DFT results

* chalcopyrite As2SiZn, temperature: 600, bands: hse06, carriers: holes, doping: 19: phonons at Γ and the response to a field (r2SCAN) εs (AMSET input) 12.6, effective polar optical phonon energy 35 meV
* GdO8RbW2 [C2/c, No. 15]: r2SCAN+U frequency of the lowest-lying optic mode at the zone centre 70 1/cm
* Ag3Ba2In [Cm, No. 8]: r²SCAN average volume per atom 29 Å³/atom
* Al2GeMgN4 [I-42m, No. 121]: G0W0 with the Wannier-Mott model (from r2SCAN) (remark: with the binding by the Wannier-Mott model) calculated Eg^opt (G0W0+BSE) 5.25 eV, G0W0-BSE energy of the first direct exciton 5.25 eV
* MnCr2O4 [Fd-3m]: Boltzmann equation in r2SCAN relative coherence contribution to the lattice thermal conductivity at room temperature (BTE, r2SCAN) 2.00 %, average frequency-normalised phonon broadening at room temperature at the r2SCAN level 0.6 %
* pseudowollastonite-type BaGeO3: r2SCANh magnetic moment per atom 0.0 μ_B/atom
* Bi2Ca4O [I4/mmm, No. 139]: r2SCAN+rVV10 shear modulus 35 GPa, modulus of elasticity 85 GPa
* La4GeSbTe2 [P2/m]: PBEsol E_form -1.4 eV/atom